Formula & Case & Functional & Result \\
\hline
first transition state in the aqueous oxidation of the Si-Ge bond of SiF3-Ge(GeH3)3 (a cluster model of SiGe) by peracetic acid & 3 further explicit waters, etchant at 1 mol/L, multistep oxidation; at this point: Si-O forms and H transfer & ωB97M-V/SMD//B3LYP-D4 & Si-Ge Wiberg bond order (bond to the leaving group) 0.90; intrinsic atomic orbital charge on the central Si 1.68 e; intrinsic atomic orbital charge on the leaving Ge -0.22 e; Si-O Wiberg bond order (forming bond) 0.29 \\
transition state in the aqueous oxidation of the Si-Ge bond of SiH3-GeH3 (a cluster model of SiGe) by ClO⁻ & 3 further explicit waters, etchant at 1 mol/L, one-step oxidation; at this point: Si-O forms, Ge-O forms, Si-Ge breaks and O-Cl breaks & ωB97M-V/SMD//B3LYP-D4 & Si-Ge Wiberg bond order (bond to the leaving group) 0.78; intrinsic atomic orbital charge on the central Si 0.64 e; intrinsic atomic orbital charge on the leaving Ge 0.15 e; Si-O Wiberg bond order (forming bond) 0.41 \\
the first transition state in the aqueous oxidation of the Si-Ge bond of Si(GeH3)2(OH)-GeH3 (a cluster model of SiGe) by H2O2 with HCl & 3 further explicit waters, etchant at 1 mol/L, its parts already together, multistep oxidation; at this point: Si-O forms and H transfer & ωB97M-V/SMD//B3LYP-D4 & Si-Ge Wiberg bond order (bond to the leaving group) 0.96; intrinsic atomic orbital charge on the central Si 0.54 e; intrinsic atomic orbital charge on the leaving Ge 0.24 e; Si-O Wiberg bond order (forming bond) 0.42 \\
SiH(GeH3)(OH)-GeH3 + OH⁻ + N(CH3)4⁺ in water, first intermediate of Si-Ge bond cleavage (cluster model of SiGe) & 3 further explicit waters, etchant at 1 mol/L, its parts already together, associative path; at this point: adduct & ωB97M-V/SMD//B3LYP-D4 & Si-Ge Wiberg bond order (bond to the leaving group) 0.68; intrinsic atomic orbital charge on the central Si 1.00 e; intrinsic atomic orbital charge on the leaving Ge -0.04 e \\